First-principles data

gaseous Fe(NO), name: nitrosyliron by ωB97X-D3(BJ) (remark: a ground state's spin is unsure) => harmonic frequency ω_1 (of 4 modes, lowest first) 146 cm^-1, harmonic frequency ω_2 (of 4 modes, lowest first) 150 cm^-1, harmonic frequency ω_3 (of 4 modes, lowest first) 487 cm^-1, harmonic frequency ω_4 (of 4 modes, lowest first) 1867 cm^-1
otherwise H-covered Si(001)-2×1, with its top three layers of Ge, reaction Cl* + H* → HCl(g) (recombinative desorption) with one atom from each of two neighbouring top atoms that aren't dimerised (GeH-Cl and GeH-H), 2.36 nm² cell by r²SCAN+rVV10 (remark: this method missed its lab check on barriers; a lower path may exist) => activation barrier 1.91 eV, E_b,rev referenced to the adsorbed products 1.56 eV
monoclinic HfO₂ in P2₁/c, Feᵢ, charge +2, spin 2, about Ci symmetry, nucleus: Hf with 7 O at 2.04 to 2.24 Å and 1 Fe at 2.54 Å, 2.54 Å from the atom with the most spin, mean of 2 alike by HSE06 hybrid DFT (remark: hardly checked against measurements for such a metal; the isotropic part lacks core polarization) => isotropic component of the ¹⁷⁷Hf hyperfine tensor -4.06 MHz, axial part (A∥ − A_iso)/2 of the ¹⁷⁷Hf hyperfine tensor -0.24 MHz
Ruddlesden-Popper Sr4Ti3O10, (001) film at +0.5% biaxial strain, space group Cmce, the ideal Ruddlesden-Popper cell's axes a ≤ b, single domain at 0 K and fixed strain by DFT-LDA (remark: the same calculation in r2SCAN+rVV10 missed its lab check; functionals disagree on whether it's polar; its symmetry isn't settled) => average total (electronic + ionic) dielectric constant 297, zero-frequency dielectric constant for E ⊥ film plane 33.9, static dielectric constant ε_0 in the a direction 428, static dielectric constant along b 428, c-axis static dielectric constant 33.9